Calculated properties

crystal  space group  case  functional  work function Φ [eV]
Ta₂Ga(101) surface  No. 140  -  DFT (r2SCAN)  4.1
A15 Zr₃Sn(111) surface  No. 223  -  DFT (r2SCAN)  3.6
BaAg₆Ge₂(103) surface  No. 123  -  r2SCAN+rVV10  3.8
Mg₂Ni₂Sn(011̄2) surface  No. 164  no spin  r2SCAN+rVV10  4.0
ScNi(211) surface  No. 221  no spin  DFT (r2SCAN)  3.3
Mo₃Al₄Si₂(101) surface  No. 5  -  DFT (r2SCAN)  4.6
Y4ZrN5  C2/m  (31-2) surface  DFT (r2SCAN)  1.9
Zr₂Cd(110) surface  No. 139  -  DFT (r2SCAN)  3.6
Mn₂Pd₆Cu(001) surface  No. 136  -  r2SCAN+rVV10  4.7
ordered Sc₄.₅Al₁.₅N(0001) surface  No. 164  -  DFT (r2SCAN)  3.8
TaNb₁₂In₃(212) surface  No. 47  -  DFT (r2SCAN)  4.0
YCo4B  P6/mmm  (11-22) surface  DFT (r2SCAN)  4.0